DFT results

crystal	symmetry	theory	result
Y₂VPt₉	P4/mmm	r2SCAN	number of electrons in occupied 4d states per Y atom 2.2; barycentre of the filled part of the Y 4d band referenced to the Fermi energy -3.49 eV; number of electrons in occupied 3d states per V atom 3.7; barycentre of the filled part of the V 3d band referenced to the Fermi energy -2.29 eV; number of electrons in occupied 5d states per Pt atom 9.0; barycentre of the filled part of the Pt 5d band referenced to the Fermi energy -3.32 eV
TiVSe4	P2/m	r²SCAN+rVV10	magnitude of the V quadrupole coupling constant 4.01 MHz; maximum vanadium nuclear quadrupole resonance (NQR) frequency 0.845 MHz